Calculated properties

crystal & symmetry & theory & 365 nm extinction ratio as a wire-grid polarizer [dB] & optical transmission through the wire-grid polarizer (WGP) at 365 nm [%] \\
\hline
KCrSnS$_{4}$ (potassium chromium tin sulfide) & Pm, #6 & Meep, on r2SCAN with the gap of HSE06 & 10.7 & 80 \\
Mn2CoB2 & Cmmm & Meep, on r2SCAN & 31.9 & 66 \\
Ti$_{3}$Pd$_{4}$ intermetallic & R$\bar{3}$, #148 & Meep, on r2SCAN & 42.0 & 62 \\
Bi$_{5}$In$_{2}$O$_{12}$ (bismuth indium oxide) & C2/m, #12 & Meep, on r2SCAN & 4.9 & 85 \\
ZrBi & Cmcm & Meep, on r2SCAN & 37.3 & 64 \\
BaMn$_{2}$O$_{3}$ (barium manganese oxide) & Immm, #71 & Meep, on r2SCAN with the gap of HSE06 & 0.5 & 95 \\
CaPd$_{2}$Ge$_{2}$ (calcium palladium germanide) & I4/mmm, #139 & Meep, on r2SCAN & 19.4 & 64 \\
γ-AlTi & P4/mmm, #123 & Meep, on r2SCAN & 25.8 & 65 \\
Tb$_{3}$Ag$_{3}$Ga$_{8}$ intermetallic & Immm, #71 & Meep, on r2SCAN & 33.6 & 70 \\
Ruddlesden-Popper F$_{7}$K$_{3}$Ni$_{2}$ & - & Meep, on r2SCAN+U with the gap of HSE06 & 0.0 & 97 \\
HfTa$_{2}$N (hafnium tantalum nitride) & I4/mmm, #139 & Meep, on r2SCAN & 28.7 & 65 \\
La3Te2S & P-3m1 & Meep, on r2SCAN+rVV10 & 8.6 & 78 \\
Ga3Se4 & P-43m & Meep, on r2SCAN+rVV10 & 11.5 & 78 \\
Cr$_{3}$O$_{24}$S$_{6}$Zn & R3, #146 & Meep, on r2SCAN+U & 1.6 & 90 \\
Pd2TiIn & Fm-3m & Meep, on r2SCAN & 37.4 & 63 \\
Sc$_{2}$Ni$_{3}$B$_{6}$ (scandium nickel boride) & Cmmm, #65 & Meep, on r2SCAN & 24.1 & 65 \\
full-Heusler Co$_{2}$FeGe & - & Meep, on r2SCAN & 30.1 & 66 \\
BiFeO$_{15}$Pb$_{4}$Ti$_{4}$ & Cmm2, #35 & Meep, on r2SCAN+U with the gap of HSE06 & 0.6 & 96 \\
MgRhBi & P42/mnm & Meep, on r2SCAN+rVV10 & 27.2 & 65 \\
NbTe$_{5}$ (niobium telluride) & Cmcm, #63 & Meep, on r2SCAN & 28.3 & 65 \\
TiCrRh$_{2}$B$_{2}$ (titanium chromium rhodium boride) & P$\bar{6}$2m, #189 & Meep, on r2SCAN & 37.3 & 66 \\
FeB2 & Pnma & Meep, on r2SCAN with the gap of HSE06 & 45.1 & 61 \\
SmCrS$_{3}$ (samarium chromium sulfide) & Pnma, #62 & Meep, on r2SCAN with the gap of HSE06 & 20.7 & 70 \\
chalcopyrite ZnSnAs2 & I-42d & Meep, on r2SCAN+rVV10 with the gap of HSE06 & 23.0 & 68 \\
Ag2MgSnS4 & P-42m & Meep, on r2SCAN with the gap of HSE06 & 5.3 & 84 \\
Ni$_{6}$SbTe$_{2}$ & I$\bar{4}$m2, #119 & Meep, on r2SCAN+rVV10 & 17.5 & 64 \\
UOsGa$_{3}$ intermetallic & Pm$\bar{3}$m, #221 & Meep, on r2SCAN & 33.2 & 64 \\
SbTe$_{2}$ & P$\bar{3}$m1, #164 & Meep, on r2SCAN+D4 & 34.9 & 72 \\
La$_{3}$ZnO (lanthanum zinc oxide) & Cmcm, #63 & Meep, on r2SCAN & 12.7 & 57 \\
Fe$_{4}$AlSi$_{3}$ (iron aluminum silicide) & P4/mmm, #123 & Meep, on r2SCAN & 26.1 & 65 \\
Zr$_{2}$MoRu intermetallic & Fm$\bar{3}$m, #225 & Meep, on r2SCAN & 39.0 & 65 \\
CuNiS$_{2}$ (copper nickel sulfide) & P3m1, #156 & Meep, on r2SCAN+rVV10 & 9.6 & 60 \\